Simulation summary

(101) surface of α-cristobalite SiO<sub>2</sub> with 4.9 Q³ silanols/nm², band of the Si-O stretch of O bonded to Hf and Si (mixed with the bend of OH bonded to Hf and Si; one mode per cell) at the reacting site after the step O-HfCl3* + Me2NNH2 → O-HfCl2(NHNMe2)* + HCl (earlier: HfCl4 binds at O-H and loses Cl as HCl), simulation cell of 1.6 nm² by PBEsol (remark: not checked against measurements; the product may have lower forms; rough, from few k-points) -> IR intensity per cell summed over both in-plane directions 130 km/mol